We ran r²SCAN on a Si dangling bond (backed by three Si, a centre of the Pb family) with added H near the interface of SiO2 on Si(110) (0.8 Å deep in Si, measured from interface 2) (remark: one site in one model; a lower structure may be missing; the same calculation in HSE06 missed its lab check) and found that its passivation reaction energy (negative if exothermic) exchanging atoms with H2 molecules (Fermi level at mid-gap of Si) is -1.04 eV. We ran r2SCAN+rVV10 on a Pbcn ZrO2 (101) slab in vacuum (3 cation layers) (indexing cell: 5.0 × 5.6 × 5.2 Å, adsorbates: none) (remark: not checked against measurements; the Pbcn crystal isn't quite a minimum; the film left that phase as it relaxed, and what it became depends on the search) and found that its mean bond length of O bound to 2 cations (at the face with the lower vacuum level) is 2.09 Å, its mean Bader charge of O bound to 2 cations (at the face with the lower vacuum level) is -1.33 e, its mean bond length of O bound to 3 cations (at the face with the lower vacuum level) is 2.13 Å and its mean Bader charge of O bound to 3 cations (at the face with the lower vacuum level) is -1.32 e. When the band of the torsion of SiH2 bonded to Si (mixed with the rock of SiH2 bonded to Ge and Si; Ge-Si stretch of SiH2 bonded to Ge and Si; the higher in wavenumber of 2 such; one mode per cell) at the reacting site after the step Si2H6(g) → Si2H5* + H* (at the two atoms of one dimer (bare Si and bare Ge)) on clean 2×1-reconstructed Si(001) surface (cell area 2.4 nm²) is calculated with rev-vdW-DF2 (remark: the product may have lower forms), the harmonic wavenumber is 339 cm-1. When the thermal ALD cycle Co(CO)3(NO) → purge → AlH(CH3)2 → purge for CoAl on the Al/Co-terminated (110) surface of CoAl (doses: 10 Pa for 2 s then 100 Pa for 10 s, with 5 s purges) is calculated with a mean-field microkinetic model on RPBE//rev-vdW-DF2 (worse than guessing on published processes) (remark: this model missed its lab check; growth from the precursor alone may be false; the model has no sink for the precursor's carbon, so any that stays limits growth; saturation is unsure, as dense layers rebuild the surface; no growth of CoAl, with solid C favoured; that may be false, as this functional puts deposition too far uphill), the net Al growth per cycle (300 °C) is 0.00 atoms/nm², the net Co growth per cycle (300 °C) is 0.00 atoms/nm², the net Al growth per cycle (400 °C) is 0.00 atoms/nm² and the net Co growth per cycle (400 °C) is 0.00 atoms/nm².